Simulation summary

| crystal | system | theory | remark | E_ad (negative = bound) [eV] |
|---|---|---|---|---|
| Ru(dmbd)(CO)3 adsorbed on Ru(10-15) precovered with 5.9 NH per nm² | 1.69 nm² cell, dmbd: 2,3-dimethylbutadiene | r2SCAN+rVV10//rev-vdW-DF2 | the same calculation in rev-vdW-DF2 missed its lab check on clean surfaces; the layer rearranges into a higher form than its reference, and a lower one may exist; an adsorbed state may be short-lived; the search may have missed a lower arrangement of the layer | -3.55 |
| O3 adsorbed on CO-precovered Rh(111) with 9.9 CO per nm² | supercell area of 1.01 nm² | r2SCAN+rVV10//rev-vdW-DF2 | the same calculation in rev-vdW-DF2 missed its lab check on clean surfaces; it may split as it lands; the slab's lower magnetic state isn't used | -2.53 |
| N2O on the methylcyclopentadienyl-modified Ir(111) slab (initial MeCp surface density 1.9 per nm²) | supercell area of 1.61 nm² | optB88-vdW//rev-vdW-DF2 | the same calculation in rev-vdW-DF2 missed its lab check on clean surfaces | -0.91 |
| Mo((CH3)3CN)2(N(CH3)2)2 adsorbed on Mo(321) precovered with 3.0 N(CH3)2 per nm² | 1.67 nm² cell | rev-vdW-DF2 | this method missed its lab check on clean surfaces; the program warned about an electronic state; an adsorbed state may be short-lived | -0.59 |